Calculated properties

orthorhombic KNaTa$_2$O$_6$ (space group Amm2), under 5 GPa; LDA; calculated smallest direct gap 2.328 eV
tetragonal Li$_2$MgGeS$_4$ (space group I$\bar{4}$); HSE06; calculated smallest direct gap 4.240 eV
monoclinic ZrMo$_2$O$_8$ (space group C2/m), +1.6% [001] uniaxial strain, lateral dimensions fixed; HSE06+D3(BJ); calculated smallest direct gap 4.452 eV
monoclinic Mg$_2$Cd$_2$ZnTe$_5$ (space group Cm); B1WC; calculated smallest direct gap 2.276 eV
CsBiCl6 (space group R-3m); HSEsol; calculated smallest direct gap 1.926 eV
NbSeSH (space group R3m), -4.5% uniaxial strain along [11-20]; TM; calculated smallest direct gap 2.261 eV
tetragonal LaY$_2$O$_4$I (space group P4/mmm); evGW@r2SCAN; calculated smallest direct gap 3.501 eV
inverse perovskite Sr$_3$GeO (space group Pnma), ε_[010] = -1.2%, uniaxial; evGW0@r2SCAN (remark: doubtful: the k-mesh, or the interpolation on it, may be too coarse); calculated smallest direct gap 0.807 eV